According to DD-PBE0, Si self-diffusion along the Σ7 (321)[-111] symmetric tilt grain boundary in diamond-cubic Si (charge 0) (remark: not checked against measurements; not relaxed in its magnetic state) has a change in diffusion activation energy from bulk to boundary (direction of lowest activation energy) of -1.26 eV. At the RPBE level, O diffusion along the coincidence interface of Mo(110) with Si-terminated 3C-SiC(111) (matched at 6:5 surface cells, rotated by 19.5°, SiC strained by 2.3% and 0.2%) (remark: the same calculation in r2SCAN missed its lab check; an idealized interface; the path in the bulk is nearly flat, and its top is unsure) shows a change in diffusion activation energy from bulk to boundary (direction of lowest activation energy) of 1.40 eV and a Q_gb,min − Q_bulk + E_seg of -0.72 eV.